Computed values

r2SCAN+U gives orthorhombic F$_5$Fe$_2$O$_2$ (Imma) a site-projected magnetic moment of O of 0.51 μ_B.

r2SCAN gives CaGeSi (R-3m) a ratio of absorption cross-section to particle volume for a small sphere suspended in water at wavelengths of 400 to 700 nm of 8.1 μm²/μm³ and a ratio of absorption cross-section to particle volume for a small sphere suspended in water at wavelengths of 700 to 1350 nm of 1.9 μm²/μm³.

r2SCAN predicts that Mg3Pd4Bi (R-3m) has a R at λ = 450 nm of 47 %, a R at λ = 550 nm of 52 %, a R at λ = 633 nm of 63 % and a R at λ = 650 nm of 65 %.

r2SCAN predicts that monoclinic MgO$_6$Ti$_2$Zn (C2/c) has a cell volume per atom of 12 Å3/atom.

r2SCAN gives tetragonal CrGa$_5$Zr (P4/mmm) a distance between the nearest chromium and gallium atoms of 2.52 Å and a distance between the nearest zirconium and gallium atoms of 2.88 Å.

r2SCAN predicts that orthorhombic MgO$_4$RhSc (Imma) has a Sc 3d orbital occupancy per atom of 1.2, a centre of gravity of the occupied Sc 3d states with respect to the top of the valence band of -4.44 eV, a Rh 4d orbital occupancy per atom of 7.3, a centre of gravity of the occupied Rh 4d states with respect to the top of the valence band of -2.55 eV, an O 2p orbital occupancy per atom of 5.1 and a centre of gravity of the occupied O 2p states with respect to the top of the valence band of -4.16 eV.

r2SCAN predicts that MnNi2Ge3 (Cmmm) has a Ge 4p orbital occupancy per atom of 2.9 and a Ge 4p-band center vs. E$_F$ (occupied states) of -3.92 eV.

r2SCAN+rVV10 predicts that Pd3PtIn2Te6 (P-3m1) has a lightness (L*) of 83, an a* value of -1, a color parameter b* of 3 and a C*$_{ab}$ of 4.

r2SCAN gives tetragonal CaCu$_2$O$_7$Sr$_2$Tl (P4/mmm) an elastic stiffness constant C$_{11}$ of 234 GPa, an elastic stiffness constant C$_{12}$ of 102 GPa, an elastic stiffness constant C$_{13}$ of 72.0 GPa, an elastic stiffness constant C$_{33}$ of 199 GPa, an elastic stiffness constant C$_{44}$ of 57.1 GPa and an elastic stiffness constant C$_{66}$ of 78.5 GPa.

r2SCAN predicts that LaCuAu4Ga2 (R-3m) has an abs(C$_Q$) for Cu of 7.70 MHz, a highest nuclear quadrupole resonance frequency of copper of 3.85 MHz, an electric field gradient V$_{zz}$ at Ga of 2.74 ×10²¹ V/m², an asymmetry parameter of the electric field gradient at Ga of 0.00, an abs(C$_Q$) for Ga of 11.3 MHz and a highest nuclear quadrupole resonance frequency of gallium of 5.67 MHz.

r2SCAN+rVV10 predicts that tetragonal Sb$_5$SnY$_8$ (I$\bar{4}$) has an Y-site μ$_{spin}$ magnitude (incl. SOC) of 0.28 μ_B and a total spin magnetic moment with spin-orbit coupling of 4.79 μB per formula unit.

r2SCAN+rVV10 gives monoclinic MgPuRbTe$_3$ (P2$_1$/m) a centre of gravity of the occupied Te 5s states with respect to the top of the valence band of -10.64 eV, a Te 5p orbital occupancy per atom of 4.8 and a centre of gravity of the occupied Te 5p states with respect to the top of the valence band of -2.19 eV.

r2SCAN gives Sc2Pd2Ga3Al (Cm) an imaginary dielectric function ε$_2$ (interband only) at 0.5 eV of 44, an imaginary dielectric function ε$_2$ (interband only) at 0.75 eV of 27, an imaginary dielectric function ε$_2$ (interband only) at 1 eV of 30, an imaginary dielectric function ε$_2$ (interband only) at 1.25 eV of 31, an imaginary dielectric function ε$_2$ (interband only) at 1.5 eV of 24 and an imaginary dielectric function ε$_2$ (interband only) at 2 eV of 19.

r2SCAN predicts that tetragonal Al$_2$Cu$_2$HfNi$_2$V (P$\bar{4}$m2) has a cell volume per atom of 13 Å3/atom.

r2SCAN shifted to the HSE06 gap with spin–orbit coupling predicts that monoclinic Bi$_4$Br$_2$O$_5$ (P2$_1$) has a direct absorption edge (α = 1 μm⁻¹) of 3.50 eV, a computed absorption onset energy minus bandgap of 0.22 eV, a direct absorption edge (α = 10 μm⁻¹) of 3.81 eV, an optical absorption coefficient for vertical transitions at a wavelength of 589 nm of 0.00 per μm and a limiting efficiency of a 0.5-micrometre-thick solar cell based on the direct absorption spectrum of 1.3 %.

r2SCAN+U gives monoclinic O$_8$PuRbV$_2$ (C2/m) a net magnetic moment μ of 0.2 μ_B/atom.

r2SCAN+rVV10 predicts that monoclinic CeNa$_2$Se$_6$Sn$_3$ (C2/m) has an average partial charge on sodium by Bader partitioning of 0.85 e, an average partial charge on cerium by Bader partitioning of 1.79 e, an average partial charge on tin by Bader partitioning of 0.99 e and an average partial charge on selenium by Bader partitioning of -1.08 e.

r2SCAN+rVV10 gives telluronevskite (Bi$_3$Se$_2$Te) an intraband plasma frequency of 0.37 eV, an rms Fermi velocity ⟨v_F²⟩^(1/2) of 1.92 ×10⁵ m/s, a product of resistivity and mean free path of 805 ×10⁻¹⁶ Ω m², a minimum plasma frequency of 0.18 eV, a largest principal value of ω$_p$ of 0.44 eV and a resistivity–mean free path product along the best axis of 589 ×10⁻¹⁶ Ω m².

r2SCAN gives monoclinic Na$_2$PbPd (C2/m) a cell volume per atom of 26 Å3/atom.

r2SCAN predicts that tetragonal Au$_5$BiGa (P4/mmm) has a formation enthalpy of 0.0 eV per atom.

r2SCAN predicts that tetragonal ErP$_2$Ru$_2$ (I4/mmm) has an electric field gradient V$_{zz}$ at Ru of 0.09 ×10²¹ V/m², an asymmetry parameter of the electric field gradient at Ru of 0.00, an abs(C$_Q$) for Ru of 1.00 MHz, a highest nuclear quadrupole resonance frequency of ruthenium of 0.301 MHz, an electric field gradient V$_{zz}$ at P of 3.59 ×10²¹ V/m² and an asymmetry parameter of the electric field gradient at P of 0.00.

r2SCAN predicts that trigonal Ca$_2$CuGa$_6$ (P$\bar{3}$m1) has a R at λ = 450 nm of 62 %, a R at λ = 550 nm of 65 %, a R at λ = 633 nm of 69 % and a R at λ = 650 nm of 70 %.

r2SCAN gives HfCu2P2 (P-3m1) a ratio of absorption cross-section to particle volume for a small sphere suspended in water at wavelengths of 400 to 700 nm of 10 μm²/μm³ and a ratio of absorption cross-section to particle volume for a small sphere suspended in water at wavelengths of 700 to 1350 nm of 5.1 μm²/μm³.

r2SCAN gives monoclinic Cr$_5$Mn (C2/m) an average QTAIM atomic volume of Cr of 13.2 Å³ and an average QTAIM atomic volume of Mn of 13.7 Å³.